DFT results

Q: What does SOGGA give for NaSrAs in F-43m?
A: The average electron effective mass is 0.17 m_0.

Task: estimate the DFT-r2SCAN result for Ti8In19Hg in Cmmm.
Answer: unit-cell parameter a 14.17 Å, unit-cell parameter b 14.21 Å and c-axis lattice parameter 5.965 Å

Task: estimate the DFT-r2SCAN result for a Ge atom occupying a Si lattice site in LaMo₂Si₂C in P4/mmm (1/8 substitution).
Answer: unit-cell parameter a 4.238 Å, c-axis lattice parameter 5.500 Å, average distance from the impurity site to the 5 nearest atoms 2.624 Å and ΔV/V (per-atom volumes) 0.454 %

Q: What does DFT-PBEsol give for BaSnOsO₆ in C2?
A: The DOS near E_F (about ±0.4 eV) is 0.664 states/eV per atom.

Task: estimate the MACE-MPA-0 (machine-learned potential) result for a neutral Si-site vacancy (site 2 of 12) in GeSi₃ in Pm (32-atom host supercell, Ge-rich regime).
Answer: ΔE_f 2.88 eV

Q: What does DFT-HSE06 give for the (112̄0) CaMg₂AsSb surface in P3m1 (6.7 Å thick film)?
A: The electron affinity (EA) is 3.35 eV.

Task: estimate the DFT (LDA) result for a Te atom occupying a S lattice site (site 2 of 4) in a sheet of TaMo₃S₄Se₄ (1/12 substitution) (remark: doubtful: it includes the strain energy of another functional's geometry).
Answer: substitution energy 1.33 eV

Task: estimate the DFT-r2SCAN result for a S atom occupying a Br lattice site (next to 3 Pb) in a sheet of CaPb₂Br₆ (1/18 substitution).
Answer: total spin moment per cell 1 μ_B and maximum atom-resolved spin moment 0.392 μ_B

Q: What does DFT-r2SCAN give for a Cl atom occupying an O lattice site (site 1 of 2) in paramontroseite VO₂ (1/16 substitution)?
A: The substitution energy is 2.38 eV.

Q: What does SevenNet-l3i5 (machine-learned potential) give for Y₅Bi₄Se in I4/m (remark: without LO-TO splitting)?
A: The top zone-centre optical mode is 138 1/cm.

Task: estimate the DFT-PBEsol result for the (001) TbNiAl₂ surface in Cmcm (10.3 Å thick film).
Answer: DOS near E_F (about ±0.2 eV) 2.368 states/eV per atom, spin polarization P close to the Fermi level -66.72 % and maximum atom-resolved spin moment 5.909 μ_B

Task: estimate the DFT-HSE06 result for Hg₂Zn₃Te₅ in Cm.
Answer: minimum atomic pair distance r_min 2.652 Å

Task: estimate the DFT-PBEsol result for a neutral As-site vacancy (next to 3 Os and 6 Zr) in ZrOsAs in P31m (supercell size: 27 atoms, reference: pure elements).
Answer: ΔE_f 3.50 eV

Task: estimate the DFT-PBEsol result for the (010) Rb₂Au₂SeTe surface in Amm2 (14.0 Å thick film) (remark: doubtful: the cells may differ in a second way, such as a distortion that only some of them made, so their differences needn't come from the stated change).
Answer: electron affinity (EA) 2.73 eV

Q: What does DFT-PBEsol give for a neutral In-on-Cu antisite in Cu₃In₇ in Im3̄m (40-atom supercell)?
A: The DOS near E_F (about ±0.4 eV) is 0.398 states/eV per atom.

Q: What does HISS give for Ba₂LaRuO₆ in P1̄ (remark: not the ground state)?
A: The computed largest eigenvalue gap in the neighborhood of the Fermi level is 3.241 eV and the computed HOMO-LUMO energy gap ΔE_HL is 3.241 eV.

Task: estimate the OFR2 result for Pt2Ge in P31m (remark: doubtful).
Answer: DOS near E_F (about ±0.4 eV) 0.220 states/eV per atom

Q: What does MS0 give for the (11-20) surface of CuInSn in R-3m (4.5 Å film) (remark: doubtful: it includes the strain energy of another functional's geometry)?
A: The E_surf is 0.70 J m⁻².

Q: What does HSEsol give for the (110) surface of IrPdSi2 in Pmc21 (9.0 Å film)?
A: The work function Φ is 4.56 eV.

Q: What does DFT-PBEsol give for SrHN in Cmcm?
A: The V/N is 14.6 Å^3/atom.

Q: What does PBEsol+DMFT give for a thin film exposing the (112̄0) face of TiV₂C₂ (roughly 7 angstroms thick, using the ordered phase's crystallographic axes)?
A: The maximum long-time d-shell magnetic moment in the paramagnetic phase is 0.436 μ_B, the largest instantaneous d-shell moment m_inst is 1.897 μ_B and the effective mass enhancement is 1.287.

Task: estimate the DFT-r2SCAN result for a Cl atom occupying an O lattice site (2-fold site) in CaP₂O₄H₄ in C2/c (1/16 substitution).
Answer: total spin moment per cell 1 μ_B and maximum atom-resolved spin moment 0.177 μ_B

Q: What does DFT-r2SCAN give for the (001) Mg₂GeO₄ surface in Fddd (5.4 Å thick film)?
A: The electron affinity (EA) is 3.33 eV.

Q: What does DFT-HSE06 give for the (112̄0) SrAl surface in R3̄m (4.5 Å thick film)?
A: The work function Φ is 2.85 eV.